First-principles data

At the r²SCAN+rVV10 level, Sr2RhPdBi2 (Ibam) shows a bismuth 6p occupation number per atom of 4.0 and an occupied Bi 6p band centre relative to E_F of -2.81 eV.

According to DFT-r2SCAN, Sc4Rh7Sb6 (Im-3m) has an antimony 5p occupation number per atom of 3.5 and an occupied Sb 5p band centre relative to E_F of -4.44 eV.

At the DFT-r2SCAN level, NaMn(CN)3 (R-3) shows a manganese 3d occupation number per atom of 5.5, a barycentre of the filled part of the Mn 3d band referenced to the valence band edge E_v of -2.31 eV, a carbon 2p occupation number per atom of 2.4, a barycentre of the filled part of the C 2p band referenced to the valence band edge E_v of -4.66 eV, a nitrogen 2p occupation number per atom of 3.8 and a barycentre of the filled part of the N 2p band referenced to the valence band edge E_v of -4.66 eV.

According to DFT-r2SCAN, Sc4Se3S2 (C2/m) has a scandium 3d occupation number per atom of 1.8, a selenium 4p occupation number per atom of 4.8, an occupied Se 4p band centre relative to E_F of -4.69 eV, a sulfur 3p occupation number per atom of 4.8 and an occupied S 3p band centre relative to E_F of -4.39 eV.

At the DFT-r2SCAN level, Rb2Pt(H2O2)(CN)4 (C2/c) shows a rubidium 4p occupation number per atom of 6.0, a barycentre of the filled part of the Rb 4p band referenced to the valence band edge E_v of -10.06 eV, a platinum 5d occupation number per atom of 8.5, a barycentre of the filled part of the Pt 5d band referenced to the valence band edge E_v of -3.53 eV, a carbon 2p occupation number per atom of 2.5 and a barycentre of the filled part of the C 2p band referenced to the valence band edge E_v of -4.50 eV.

At the DFT-r2SCAN level, Sm2Mn2Fe15 (R-3m) shows a samarium 5d occupation number per atom of 2.6, an occupied Sm 5d band centre relative to E_F of -2.17 eV, a manganese 3d occupation number per atom of 5.7, an occupied Mn 3d band centre relative to E_F of -2.20 eV, an iron 3d occupation number per atom of 6.7 and an occupied Fe 3d band centre relative to E_F of -2.36 eV.

According to DFT-r2SCAN, YAl2Ge (P4/mmm) has an yttrium 4d occupation number per atom of 2.6, an occupied Y 4d band centre relative to E_F of -2.91 eV, an aluminum 3p occupation number per atom of 1.9, an occupied Al 3p band centre relative to E_F of -3.50 eV, a germanium 4s occupation number per atom of 1.4 and an occupied Ge 4s band centre relative to E_F of -8.42 eV.

At the DFT-r2SCAN level, MgScAlO4 (R3m) shows a scandium 3d occupation number per atom of 1.2, a barycentre of the filled part of the Sc 3d band referenced to the valence band edge E_v of -2.31 eV, an aluminum 3p occupation number per atom of 0.7, a barycentre of the filled part of the Al 3p band referenced to the valence band edge E_v of -3.85 eV, an oxygen 2p occupation number per atom of 5.2 and a barycentre of the filled part of the O 2p band referenced to the valence band edge E_v of -2.08 eV.

According to DFT-r2SCAN, MgGa9Al2 (P4/mmm) has a gallium 4s occupation number per atom of 1.2, an occupied Ga 4s band centre relative to E_F of -5.45 eV, a gallium 4p occupation number per atom of 2.0, an occupied Ga 4p band centre relative to E_F of -4.32 eV, an aluminum 3p occupation number per atom of 1.8 and an occupied Al 3p band centre relative to E_F of -4.97 eV.

At the DFT-r2SCAN level, Mg2NiGe (P63/mmc) shows a nickel 3d occupation number per atom of 9.0, an occupied Ni 3d band centre relative to E_F of -2.38 eV, a germanium 4s occupation number per atom of 1.7, an occupied Ge 4s band centre relative to E_F of -9.41 eV, a germanium 4p occupation number per atom of 3.9 and an occupied Ge 4p band centre relative to E_F of -3.68 eV.

According to DFT-r2SCAN, Ba4MgZn (P4/mmm) has a barium 5p occupation number per atom of 6.0, an occupied Ba 5p band centre relative to E_F of -14.47 eV, a zinc 3d occupation number per atom of 10 and an occupied Zn 3d band centre relative to E_F of -7.10 eV.

At the DFT-r2SCAN level, Co22B6Sb (Fm-3m) shows a cobalt 3d occupation number per atom of 7.8, an occupied Co 3d band centre relative to E_F of -2.68 eV, a boron 2p occupation number per atom of 2.8, an occupied B 2p band centre relative to E_F of -4.68 eV, an antimony 5s occupation number per atom of 1.5 and an occupied Sb 5s band centre relative to E_F of -11.36 eV.

At the DFT-r2SCAN level, Ca2TiRh5Si2 (P4/mbm) shows a titanium 3d occupation number per atom of 2.7, an occupied Ti 3d band centre relative to E_F of -2.32 eV, a rhodium 4d occupation number per atom of 8.5, an occupied Rh 4d band centre relative to E_F of -2.93 eV, a silicon 3p occupation number per atom of 2.8 and an occupied Si 3p band centre relative to E_F of -4.37 eV.

According to DFT-r2SCAN, Hf4Ta2C3As3 (C2/c) has a hafnium 5d occupation number per atom of 3.0, a tantalum 5d occupation number per atom of 3.8, an occupied Ta 5d band centre relative to E_F of -3.33 eV, a carbon 2p occupation number per atom of 3.3, an occupied C 2p band centre relative to E_F of -3.90 eV and an arsenic 4s occupation number per atom of 1.5.

At the DFT-r2SCAN level, FeIr5 (P-62m) shows an iron 3d occupation number per atom of 6.5, an occupied Fe 3d band centre relative to E_F of -3.52 eV, an iridium 5d occupation number per atom of 7.9 and an occupied Ir 5d band centre relative to E_F of -3.96 eV.

At the r²SCAN+U level, CeAsO3 (P21/m) shows an arsenic 4p occupation number per atom of 1.7, a barycentre of the filled part of the As 4p band referenced to the valence band edge E_v of -5.35 eV, an oxygen 2p occupation number per atom of 4.9 and a barycentre of the filled part of the O 2p band referenced to the valence band edge E_v of -4.22 eV.